DFT results

formula & space group & case & method & remark & isotropic ¹⁷⁷Hf hyperfine coupling a [MHz] & axial ¹⁷⁷Hf hyperfine coupling b (A∥ = a + 2b) [MHz] \\
\hline
monoclinic hafnium oxide & P21/c, No. 14 & pair made of W incorporated on the Hf sublattice and Zr incorporated on the Hf sublattice, charge +1, spin 1/2, about C1 symmetry, nucleus: Hf with 7 O at 2.04 to 2.28 Å, 3.41 Å from the atom with the most spin & r2SCAN on HSE06 geometries & hardly checked against measurements for such a metal; the isotropic part lacks core polarization & 6.46 & 0.61 \\